Calculated properties

With r²SCAN+rVV10, we obtain for Na₃As (0001) grown on TiCoSb (100) a W_sep of 0.956 J/m², a closest atomic contact across the interface of 2.40 angstrom and an interface dipole potential step ΔV of -1.89 eV.

With r2SCAN, we obtain for Li on a Ge (111) substrate a specific interfacial energy of -1.50 J/m².

With a dielectric-dependent hybrid+SOC, we obtain for AgNbO3/NaSbO3 on NaSbO3(001) (remark: this method failed a lab check: barrier for electrons) an electron barrier from the first layer into the second layer of -0.138 eV.

Calculations on Ba11SnO12 (Cm) with PBEsol yield a bulk modulus B_0 of 68 GPa.

With r2SCAN, we obtain for Al₂ZnRe₆ (I4/mmm) (remark: with spin-orbit coupling) a decomposition energy ΔE_d (compound minus competing phases) of 54 meV atom⁻¹.

Calculations on Sr on an InAlP₂ (001) substrate with r²SCAN with HSE06 band edges (remark: this method failed a lab check: a barrier's change between two contacts on one III–V crystal; this method failed a lab check: a barrier's change between two nitrides or other such compounds on Si or Ge) yield a Schottky barrier Φ_n of 0.763 eV and a Schottky barrier Φ_p of 1.47 eV.

With r²SCAN+rVV10 with HSE06 band edges, we obtain for a V₃Sn (110)/KTaO₃ (110) Schottky contact (remark: this method failed a lab check: a barrier's change between two metals on one substrate) a Schottky barrier Φ_n of -0.159 eV and a Schottky barrier Φ_p of 3.59 eV.

With r²SCAN+rVV10, we obtain for Au (111) grown on cubic C (100), coincidence cell 3 (remark: this method failed a lab check: work of separation) a W_sep of 2.04 J/m².

Calculations on Li2TaIr4Al (P4/mmm) with PBEsol yield a total magnetic moment per atom of 0.0 μB per atom.

With r²SCAN+rVV10 with HSE06 band edges, we obtain for the Mo (110)/lithium niobate-structured LiNbO₃ (112̄0) interface a Schottky barrier Φ_n of 0.944 eV.

Calculations on the interface between Ir₃Al and amorphous Al₂O₃ with r2SCAN (remark: a learned potential made the glass) yield a separated-electrode WF of 4.60 eV and an unrelaxed W_ad of 2.02 J/m².

Calculations on BaSrTi₂O₆ (100) [perovskite (110)] with a CuBSe₂ (101) overlayer with r²SCAN+rVV10 with HSE06 band edges yield a hole barrier from the film into the substrate of 2.52 eV and an electron barrier from the substrate into the film of 1.56 eV.

With r²SCAN+rVV10, we obtain for the Ir (001)/Ga₂O₃ (100) (β-gallia type) interface an interfacial distance of 2.22 angstrom.

With HSE06, we obtain for MgIn2GeN4 (I-42m) a HSE06 minimum same-k energy spacing from the lowest conduction band to the next near the conduction band minimum (up to 5 eV) of 2.60 eV.

With r²SCAN+rVV10, we obtain for P63/mmc Co(0001) on R-3m CdCl2(0001), fit 2 (remark: this method failed a lab check: work of separation) a W_sep of 0.333 J/m².

Calculations on a hexagonal NbN (101̄0)/KTaO₃ (100) Schottky contact with r²SCAN+rVV10 with HSE06 band edges (remark: this method failed a lab check: a barrier's change between two metals on one substrate) yield a Schottky barrier Φ_n of -0.200 eV and a Schottky barrier Φ_p of 3.63 eV.